First-principles data

Ca8Pd7ThF48 (R-3) by DFT-r2SCAN → density 3.90 g/cm^3, decomposition energy (negative if stable) 20 meV per atom, cohesive energy (E_coh) 4.18 eV atom⁻¹
lanthanum yttrium oxide (LaYO3) (No. 148) by DFT-HSE06 → calculated smallest valence-to-conduction band separation at the same k-point 5.88 eV
PbBiO2(NO3) (C2221) by DFT-HSE06 → calculated smallest valence-to-conduction band separation at the same k-point 3.88 eV, calculated fundamental gap including spin–orbit effects 3.69 eV, density 7.01 g/cm^3, decomposition energy (negative if stable) -31 meV per atom
CaSi2B2O8 (100) (No. 62) by DFT-r2SCAN → surface formation energy 0.75 J m-2
Sc6S7 (No. 148) by r2SCAN+rVV10 → K_0 74 GPa
sodium disilicate (Na2Si2O5) (No. 55) by DFT-r2SCAN → K_0 50 GPa
CaBiO2Cl (No. 11) by DFT-HSE06 → calculated smallest valence-to-conduction band separation at the same k-point 4.96 eV
Cs2MgS3 (No. 12) by r2SCAN+rVV10 → density 3.49 g/cm^3, decomposition energy (negative if stable) 56 meV per atom, cohesive energy (E_coh) 3.40 eV atom⁻¹
HoNi4In (No. 65) by DFT-r2SCAN → density 9.59 g/cm^3, decomposition energy (negative if stable) 75 meV per atom, total DOS at the Fermi energy 0.62 per eV per atom
Zn3Be4O7 (No. 4) by DFT-r2SCAN → formation energy per atom -2.37 eV atom⁻¹
Hf9Ta7N24 (No. 148) by DFT-r2SCAN → K_0 258 GPa
KSc3O5 (P-6m2) by DFT-r2SCAN → calculated band gap 3.52 eV